{"compound": "BaAu12", "space_group": "C2/m", "system": "Cd substituting for Au (site 2 of 3), 1 in 24", "method": "DFT-r2SCAN", "length of lattice vector a [Å]": 11.13, "unit-cell edge length b [Å]": 9.509, "lattice parameter c [Å]": 5.693, "average nearest-neighbor distance at the 14-coordinate dopant site [Å]": 3.148, "relative change in volume per atom [%]": 0.477}
{"compound": "ordered Cd0.625Hg0.375Se0.75Te0.25", "space_group": "P1, No. 1", "system": "neutral Se vacancy (site 1 of 6), supercell of 32 atoms", "method": "B1WC", "theoretical widest DOS gap near the Fermi level EF [eV]": 1.341, "theoretical E_LUMO − E_HOMO [eV]": 1.341}